Simulation summary

When the reaction CH2FBr(g) + e⁻ → CHFBr⁺(g) + H⁻(g) + e⁻ is calculated with PBE0-D3(BJ)//ωB97X-D3(BJ) (remark: not checked against measurements), the 0 K thermochemical threshold energy is 11.84 eV. When the dissociative attachment of a free electron to AsFCl2 (gas phase, products AsFCl⁻ and Cl) is calculated with CCSD(T)//ωB97X-D3(BJ) (remark: not checked against measurements), the 0 K thermochemical threshold energy is 1.80 eV. When the gas-phase dissociative electron attachment e⁻ + EtCOMe → CH3CHC(O)CH3 + H⁻ (parent molecule: 2-butanone) is calculated with B2GP-PLYP-D3(BJ)//ωB97X-D3(BJ) (remark: not checked against measurements), the 0 K thermochemical threshold energy is 3.27 eV. We ran B2GP-PLYP-D3(BJ)//ωB97X-D3(BJ) on the gas-phase dissociative ionization e⁻ + SbOF → SbF + O⁺ + 2 e⁻ (remark: not checked against measurements) and found that its 0 K thermochemical threshold energy is 18.40 eV. When the reaction CH3Br(g) + e⁻ → CH3⁺(g) + Br⁻(g) + e⁻ is calculated with CCSD(T)//ωB97X-D3(BJ) (remark: not checked against measurements), the 0 K thermochemical threshold energy is 9.45 eV. When the gas-phase dissociative ionization e⁻ + dmap → (CH3)2NCH2CHO⁺ + CH3 + 2 e⁻ (parent molecule: 1-dimethylamino-2-propoxyl radical) is calculated with ωB97M-V//ωB97X-D3(BJ) (remark: not checked against measurements), the 0 K thermochemical threshold energy is 8.30 eV. When the gas-phase EI fragmentation N2H + e⁻ → [N2]⁺ + H + 2e⁻ (parent molecule: diazenyl radical) is calculated with CCSD(T)//ωB97X-D3(BJ) (remark: not checked against measurements; the neutral has a lower form), the 0 K thermochemical threshold energy is 15.15 eV. We ran PBE0-D3(BJ)//ωB97X-D3(BJ) on the gas-phase dissociative electron attachment e⁻ + GaMeCl2 → GaCl2⁻ + CH3 (remark: not checked against measurements) and found that its 0 K thermochemical threshold energy is 0.14 eV.